Within LAK, tetragonal NbCu₃ in I4/mmm is found to have a density of states within about 0.2 eV of the Fermi level of 0.358 states/eV per atom and a mean Fermi velocity of 4.204 10⁵ m/s.
tetragonal Ca₄AuCu in I422 (-1% equibiaxial strain in (001)) was studied in r²SCAN, where its density of states within about 0.2 eV of the Fermi level equals 0.668 states/eV per atom, its energy relative to the unstrained cell equals 1.402 meV/atom and its mean in-plane stress, positive in tension equals -0.773 GPa.
Within MS2, Pd5Cd in P4/mmm is found to have a density of states within about 0.2 eV of the Fermi level of 1.205 states/eV per atom.
rhombohedral Ge₃Te₄ in R3̄m was studied in HSE03 (remark: doubtful), where its density of states within about 0.2 eV of the Fermi level equals 0.610 states/eV per atom.
hexagonal VN (vanadium mononitride) in P6̄2m was studied in DFT-LDA, where its density of states within about 0.2 eV of the Fermi level equals 0.317 states/eV per atom.
RuAl4 in P-6m2 was studied in rSCAN, where its density of states within about 0.2 eV of the Fermi level equals 0.413 states/eV per atom.
Within GGA-PBEsol, orthorhombic WNbC₂ in Pmm2 is found to have a density of states within about 0.2 eV of the Fermi level of 0.617 states/eV per atom and a mean Fermi velocity of 3.685 10⁵ m/s.
Within LDA+SOC, FePdPt2 in P4/mmm is found to have a density of states within about 0.2 eV of the Fermi level of 1.210 states/eV per atom, a largest spin moment on one atom of 3.065 μB and a largest orbital moment on one atom, in size of 0.089 μB.
tetragonal ordered Sn₀.₃Si₀.₇ in I4̄m2 (+1.5% [110] uniaxial strain) was studied in vdW-DF-cx (remark: doubtful: the average over energy may be far from the value at the Fermi level itself, and can even change the other way), where its density of states within about 0.2 eV of the Fermi level equals 0.134 states/eV per atom.
Within WC, orthorhombic TaVGa₂ in Amm2 (+1.6% equibiaxial strain in (001), other strain components zero) is found to have a density of states within about 0.2 eV of the Fermi level of 0.374 states/eV per atom and a mean Fermi velocity of 3.277 10⁵ m/s.
Within DFT-LDA, AlWO4 in Cmmm is found to have a density of states within about 0.2 eV of the Fermi level of 0.217 states/eV per atom.
tetragonal VPd₂Au in P4/mmm was studied in rSCAN, where its density of states within about 0.2 eV of the Fermi level equals 0.839 states/eV per atom and its mean Fermi velocity equals 4.286 10⁵ m/s.
monoclinic VMoNbS₆ in Cm (+1% equibiaxial strain in (001)) was studied in rVV10, where its density of states within about 0.2 eV of the Fermi level equals 0.489 states/eV per atom, its energy relative to the unstrained cell equals 2.772 meV/atom and its mean in-plane stress, positive in tension equals 2.130 GPa.
Within GGA-PBEsol, tetragonal SrCa₂AgN in P4/mmm is found to have a density of states within about 0.2 eV of the Fermi level of 0.566 states/eV per atom, a shear modulus (Hill average) of 28.35 GPa, a Young's modulus (Hill average) of 71.18 GPa, an elastic constant C11 of 100.5 GPa, an elastic constant C12 of 27.30 GPa and an elastic constant C13 of 24.67 GPa.
Within HSE12s, rhombohedral GePb₅C₂ in R3m is found to have a density of states within about 0.2 eV of the Fermi level of 0.249 states/eV per atom.
Within HSE, α-Zr in P63/mmc is found to have a density of states within about 0.2 eV of the Fermi level of 0.600 states/eV per atom and a mean Fermi velocity of 4.858 10⁵ m/s.
trigonal Au₂ZnGa₂ in P3̄m1 (using the Pt₂ZnGa₂ cell parameters) was studied in r²SCAN, where its density of states within about 0.2 eV of the Fermi level equals 0.262 states/eV per atom, its Drude plasma energy (mean over directions) equals 6.937 eV, its Drude plasma energy (in the basal plane) equals 6.971 eV, its Drude plasma energy (along c) equals 6.870 eV, its resistivity times mean free path, ρλ (mean over directions) equals 11.44 10⁻¹⁶ Ω m² and its resistivity times mean free path, ρλ (in the basal plane) equals 11.66 10⁻¹⁶ Ω m².
hexagonal Hf₄CuZnN₂ in P6̄m2 (using the Hf₄AuZnN₂ cell parameters) was studied in HISS+SOC (remark: doubtful: the k-mesh, or the interpolation on it, may be too coarse), where its density of states within about 0.2 eV of the Fermi level equals 0.365 states/eV per atom.
Within HSE, tetragonal CaMgSb in I4/mmm is found to have a density of states within about 0.2 eV of the Fermi level of 0.178 states/eV per atom.
Within GGA-PBEsol, monoclinic Ga₂BAlN₃Sb in Pm is found to have a density of states within about 0.2 eV of the Fermi level of 0.102 states/eV per atom.
Within DFT-LDA, tetragonal Mo₅NbRh₂ in P4̄m2 (using the Ta₅NbRh₂ cell parameters) is found to have a density of states within about 0.2 eV of the Fermi level of 1.397 states/eV per atom.
Within r2SCAN+SOC, La2Rh2Ag in P2/m (-2.4% biaxial strain in the (001) plane) is found to have a density of states within about 0.2 eV of the Fermi level of 0.512 states/eV per atom.
Within DFT-LDA, Ti2AuC in P63/mmc is found to have a density of states within about 0.2 eV of the Fermi level of 0.782 states/eV per atom.
orthorhombic Au₃Cu₅ in Cmmm (under an applied pressure of 9 GPa) was studied in GGA-PBEsol, where its density of states within about 0.2 eV of the Fermi level equals 0.277 states/eV per atom.